We ran DFT-PBEsol on strontium tungstate (space group P2/c) (remark: doubtful) and found that its energy per atom referenced to the I41/a structure is 45.82 meV per atom.
We ran PET-MAD-S 1.6 (machine-learned potential) on scheelite-type PbWO4 (space group I41/a) (started as C2/c) and found that its energy per atom referenced to the I41/a structure is 0.000 meV per atom.
We ran DFT (LDA) on BaMoO4 (space group I41/amd) and found that its energy per atom referenced to the I41/a structure is 45.43 meV per atom.
We ran DFT-r2SCAN on calcium tungstate (space group P2/c) (remark: doubtful: two programs disagree under PBEsol) and found that its energy per atom referenced to the I41/a structure is 25.19 meV per atom.